Simulation summary

## boundary diffusion of H in hcp Ru along the (10-13)[1-210] symmetric tilt boundary
DFT-r2SCAN results
remark: this method missed its lab check
segregation energy referenced to the solute's lowest-energy site in bulk Ru (negative values favor segregation): -0.24 eV

## W diffusion along the coincidence interface of Ru(0001) with two sheets of graphene, matched at 13:16 surface cells, rotated by 13.9°, graphene strained by -1% and -1%
RPBE+D4 results
remark: the same calculation in r2SCAN missed its lab check; an idealized interface; its electronic state is unsure; its dispersion energy is unsure
segregation energy referenced to the solute's lowest-energy site in bulk Ru (negative values favor segregation): -0.38 eV

## C diffusion along the coincidence interface of Ru(0001) with Ta-terminated WC-type TaN(0001), matched at 16:13 surface cells, rotated by 13.9°, TaN strained by 2.2% and 2.2%
RPBE results
remark: the same calculation in r2SCAN missed its lab check; an idealized interface; metastable, as the host can rebuild around the defect
segregation energy referenced to the solute's lowest-energy site in bulk Ru (negative values favor segregation): -2.11 eV

## S interface diffusion at the Ru(0001) ∥ TiN(111) CSL interface (N termination), matched at 16:13 surface cells, rotated by 13.9°, TiN strained by 0.3% and 0.3%
RPBE results
remark: the same calculation in r2SCAN missed its lab check; an idealized interface
segregation energy referenced to the solute's lowest-energy site in bulk Ru (negative values favor segregation): -1.83 eV